Computed values

Formula & System & Functional & Remark & Quadrupole coupling C_Q of ¹⁷O [MHz] \\
\hline
amorphous Ga$_{2}$O$_{3}$ & O atom (bonded to 4 Ga at 1.82 to 2.28 Å), sample 2, generated by quenching, no defect introduced & HSE06 on r²SCAN geometries & such values missed their lab check; a learned potential made the glass & 2.72 \\